Computed values

| Crystal | Space group | Case | Theory | Result |
|---|---|---|---|---|
| CoCrRhSe4 | Cm | spins up-up-down | PBEsol | highest spin moment of any atom 2.441 μB; energy relative to the ferromagnetically initialized state 9.311 meV per Cr atom; density of electronic states g(E) within roughly 0.4 eV on either side of the Fermi level 0.674 states/eV per atom; degree of spin polarisation around EF 4.62 % |
| CdCuMg₂O₄ | #25 | - | r2SCAN+rVV10 | highest spin moment of any atom 0.622 μB; median energy of optical transitions 6.200 eV |